When tetragonal FeBiO<sub>4</sub>(110) (space group I4<sub>1</sub>md, tetragonal) (9.7 Å thick film) is calculated with DFT-r2SCAN, the mean nearest-neighbour distance is 1.863 angstrom, the film thickness (nucleus to nucleus) is 8.885 angstrom and the minimum nearest-neighbour distance is 1.711 angstrom.
We ran DFT-HSE06 on Ti on the Cu site in wurtzite-stannite MgCu<sub>2</sub>SiS<sub>4</sub> (1 out of 8) and found that its a-axis lattice constant is 7.570 angstrom, its unit cell dimension b is 6.554 angstrom, its lattice parameter c is 6.225 angstrom, its average distance from the impurity site to the 4 nearest atoms is 2.472 angstrom and its ΔV/V (per-atom volumes) is 1.747 %.
When Se on the Te site (next to 3 Ag and 3 Sb) in rhombohedral Ag<sub>4</sub>GeSb<sub>3</sub>Te<sub>8</sub> (space group R-3m, rhombohedral) (1 out of 16) is calculated with HISS, the density of states within about 0.4 eV of the Fermi energy is 0.208 states/eV per atom.
When Si on the Ge site in tetragonal YNi<sub>2</sub>GeP (space group I4mm, tetragonal) (1 out of 5) is calculated with DFT-r2SCAN, the substitution energy is -0.50 eV.